First-principles data

## IrCuSn4 (I41/amd, #141)
r2SCAN meta-GGA results
R at λ = 450 nm: 58 %
R at λ = 550 nm: 66 %
R at λ = 633 nm: 65 %
R at λ = 650 nm: 64 %

## C12H12Br3N2Sb (P-1, #2)
r2SCAN+SOC results
valence-band spin splitting: 0.00 meV
spin-splitting parameter α of the valence band: 0.00 eV Å
spin splitting ΔCB: 0.00 meV
conduction-band spin-splitting constant α: 0.00 eV Å

## NbFe9Al2 (P4/mmm, #123)
r2SCAN meta-GGA results
ε″ (interband, 3 eV): 17
ε″ (interband, 5 eV): 7.4

## RbTl2AuO2 (Pnnm, #58)
r2SCAN+rVV10 results
zz component of the Rb electric-field-gradient tensor in its principal axis system: -8.97 ×10²¹ V/m²
asymmetry parameter η of the Rb EFG tensor: 0.97
magnitude of CQ(Rb): 29.0 MHz
highest pure quadrupole resonance frequency of rubidium: 16.6 MHz
zz component of the Tl electric-field-gradient tensor in its principal axis system: 47.6 ×10²¹ V/m²
asymmetry parameter η of the Tl EFG tensor: 0.24

## Cr8Fe (I4/mmm, #139)
r2SCAN meta-GGA results
3d-projected electron count per Cr site in the occupied bands: 5.0
centroid of the occupied Cr 3d PDOS (EF = 0): -2.64 eV
3d-projected electron count per Fe site in the occupied bands: 6.7
centroid of the occupied Fe 3d PDOS (EF = 0): -2.53 eV

## Ni3SnTe5 (P2/m, #10)
r2SCAN meta-GGA results
D(EF) with spin-orbit interaction: 0.56 per eV per atom

## Cr2C (R-3m, #166)
r2SCAN meta-GGA results
zz component of the Cr electric-field-gradient tensor in its principal axis system: -0.49 ×10²¹ V/m²
asymmetry parameter η of the Cr EFG tensor: 0.00
magnitude of CQ(Cr): 1.77 MHz
highest pure quadrupole resonance frequency of chromium: 0.883 MHz
zz component of the C electric-field-gradient tensor in its principal axis system: 0.37 ×10²¹ V/m²
asymmetry parameter η of the C EFG tensor: 0.00

## ScMgRh2 (Fm-3m, #225)
r2SCAN meta-GGA results
ε″ (interband, 0.5 eV): 14
ε″ (interband, 0.75 eV): 57
ε″ (interband, 1 eV): 22
ε″ (interband, 1.25 eV): 20
ε″ (interband, 1.5 eV): 22
ε″ (interband, 2 eV): 11